tetragonal zirconium trialuminide (Al3Zr) (#139), isolated [100] nanowire with a diameter of 0.62 nm, made, D0_23, 7-atom axial repeat (Al5Zr2) / PBEsol on rescaled r2SCAN geometries (remark: this method missed its lab check on elements' work functions) / work function 3.97 eV
clean Ru(10-10) surface after uptake of 17.4 Br atoms/nm², surface unit cell of 0.92 nm² / RPBE//r2SCAN+rVV10 (remark: a lower structure may exist; a rebuilt layer, which a real surface needn't reach; its electronic state is in doubt; r2SCAN+rVV10 missed its lab check on level shifts; r2SCAN+rVV10's magnetism here may be an artefact) / work function 6.00 eV / work function shift with respect to the unmodified surface 1.44 eV